{"compound": "PbGe2S3", "space_group": "Cmc21", "system": "face: (0 1 0)", "method": "a search for surface states (r2SCAN+rVV10)", "calculated portion of the bandgap spanned by surface states [eV]": 0.00, "calculated energy by which filled surface states extend into the bandgap [eV]": 0.00, "calculated in-gap extent of unoccupied surface states below the bulk CBM [eV]": 0.00}